An Al atom (in CH3Al; bonded to C, and to 3 Si and 3 Co of the surface) of reacted AlHMe2 (split into CH3Al (on Co and Si), H (on Co and Si) and CH3 (on Si)) on bare CoSi2(111), ending in a Si-Co-Si trilayer (coverage 0.91 per nm²) was studied in r2SCAN ΔSCF on r2SCAN+rVV10 geometries (remark: its lab check passed, but had no case like this; its calibration, in a metal, may not carry over; other products may be lower), where its Al 2p3/2 core-level binding energy relative to E_F (calibrated against one experimental peak) equals 72.64 eV.

A Ga atom (bonded to 4 O; 2.66 Å from the defect) at interstitial H (charge -1; as a hydroxyl; nearest metals In at 2.5 Å, Ga at 2.6 Å, Ga at 2.7 Å, In at 2.8 Å and Ga at 2.9 Å) in glassy InGaZnO4 was studied in r2SCAN (remark: not checked against measurements; a learned potential made the glass; metals trap two of the electrons, and in HSE06 such forms are almost never as stable as charge +1; without the cell's charged background, about 0.2 eV higher per unit of positive charge; with the core hole its sign may differ), where its initial-state ΔBE(Ga 1s) vs. the Ga mean in the defect-free film equals -0.03 eV and its defect-induced initial-state shift in the Ga 1s binding energy of the same atom equals 0.23 eV.